DFT results

* AgCu2Sc3Se6 [C2/m]: r2SCAN formation energy from the elements -1.3 eV atom⁻¹
* Ca2(O2)Cl2 [P-3m1]: r2SCAN+rVV10 V/N 20 Å3/atom
* BaAg2Te2 [Pnma], (210) surface: r2SCAN+rVV10 surface energy per unit area 0.6 J m⁻²
* SbAsSe2S [P21/c]: HSE06 calculated minimum direct energy gap 2.07 eV
* YScO2S [P3m1], (01-12) surface: r2SCAN surface energy per unit area 1.1 J m⁻²
* KSb2Se4 [P-1]: HSE06 calculated minimum direct energy gap 2.01 eV
* CdAlSbSe [R3m], temperature: 600, bands: hse06, doping: 19: Boltzmann transport with scattering in proportion to the density of states (r2SCAN's bands fitted to HSE06's, with spin-orbit coupling) S (ne = 10¹⁹ cm⁻³, T = 600 K, τ⁻¹ ∝ DOS) -102 μV/K, Seebeck coefficient at 600 K and a hole concentration of 10¹⁹ cm⁻³ (scattering rate proportional to the DOS) 199 μV/K
* Ga2AlAs3(11-20) [P3m1]: r2SCAN ionisation energy 5.3 eV
* In2Se3 [P63mc], carriers: both: HSE06 with spin-orbit coupling where it matters, at 300 K HSE06 electron DOS mass 1.41 m_0, hole density-of-states effective mass (HSE06) 3.42 m_0
* Sc3GaO6 [R-3]: a photodiode's simulation (drift-diffusion, with HSE06's gap and AMSET on r2SCAN's bands) photodetector bandwidth 4.17 GHz, bandwidth × quantum efficiency 3.90 GHz, J_sat 1530.6 A/cm², QE at 193 nm 94 %
* ZrTiN2 [R-3m]: r2SCAN+rVV10 V/N 11 Å3/atom
* ScGa3N4 [Cm]: r2SCAN, of the electrons alone, at long wavelengths birefringence Δn 0.032, real part of the refractive index 2.404
* Na2NbSe3 [C2/m]: r2SCAN+rVV10 V/N 22 Å3/atom
* Ba3WN4 [I-43m]: r2SCAN magnetization M 0.0 μB per atom
* CaBiSbO6 [P312]: r2SCAN magnetization M 0.0 μB per atom
* TlAgI2 [I4/mcm]: r2SCAN+rVV10 density 7.14 g/cc, E_hull (compound itself excluded from the hull) -2 meV atom⁻¹, cohesion energy 2.62 eV atom⁻¹